DFT results

Q: What does DFT (PBEsol) give for HfZrTi2O8 (space group Pm) (+2% strain along [001], no Poisson relaxation)?
A: The energy relative to the unstrained cell is 2.838 meV/atom and the uniaxial stress, positive in tension is 2.730 GPa.

Task: estimate the DFT (PBE) result for Cs2O (space group R-3m) (uniaxial [1-100] strain of +3%) (remark: doubtful).
Answer: static dielectric constant 12.3

Task: estimate the r2SCAN+rVV10 result for h-BN (space group P63/mmc) (at 4.5 GPa).
Answer: change in volume -7.751 %

Q: What does DFT-LDA give for a sheet of ZrSSe (remark: doubtful)?
A: The electron effective mass is 0.39 m_e.

Task: estimate the DFT (PBEsol) result for GeSi2C2Sn (space group P3m1).
Answer: formation energy 0.38 eV/atom

Q: What does DFT (PBE) give for Ga2PAs (space group P3m1)?
A: The hole mass (harmonic mean over directions) is 0.139 m_e.

Task: estimate the optB86b-vdW result for HfS2 (space group P63mc).
Answer: hole mass (harmonic mean over directions) 0.791 m_e

Q: What does DFT-LDA give for Mn2SeTe (space group P-6m2) (remark: without LO-TO splitting)?
A: The highest zone-center phonon is 196 cm-1.

Task: estimate the rSCAN result for W3MoN4 (space group P3m1).
Answer: density of states within about 0.2 eV of the Fermi level 0.632 states/eV per atom

Q: What does DFT-LDA give for Hf3Zr4Pb (space group Pmm2)?
A: The density of states within about 0.2 eV of the Fermi level is 0.989 states/eV per atom.

Task: estimate the DFT (PBE) result for SrV2Hg2 (space group C2/m).
Answer: formation energy 0.27 eV/atom

Task: estimate the optB88-vdW result for Li4MnCo3O8 (space group R-3m) (-3% biaxial strain in the (0001) plane) (remark: doubtful).
Answer: density of states within about 0.4 eV of the Fermi level 0.265 states/eV per atom

Task: estimate the DFT (PBE) result for Cr4Al13Ge4 (space group F-43m).
Answer: volume 16.1 Å³/atom

Q: What does revPBE give for Cd3B2Si3C2 (space group P-6m2)?
A: The density of states within about 0.2 eV of the Fermi level is 0.247 states/eV per atom.

Q: What does DFT-LDA give for NiAs-type PtSn (space group P63/mmc) (-3% uniaxial strain along [11-20])?
A: The density of states within about 0.2 eV of the Fermi level is 0.356 states/eV per atom, the mean Fermi velocity is 9.874 10⁵ m/s, the energy relative to the unstrained cell is 4.817 meV/atom and the uniaxial stress, positive in tension is -2.534 GPa.

Task: estimate the DFT (PBEsol) result for PdCoSi4 (space group P4/mmm).
Answer: lattice constant a 3.786 Å, lattice constant c 5.853 Å, density 5.498 g/cm³, mean distance to the nearest neighbour 2.338 Å, shortest distance from Co to its first shell of neighbours 2.310 Å and longest distance from Co to its first shell of neighbours 2.310 Å